Formula, Space group, Method, Remark, Formation energy [eV per atom]
rhombohedral Mg2O5Zn3, R3m, DFT-r2SCAN, doubtful: it includes the strain energy of another functional's geometry, -2.15
orthorhombic Si4W3Zr, Pmm2, SCAN, doubtful: it includes the strain energy of another functional's geometry, -0.04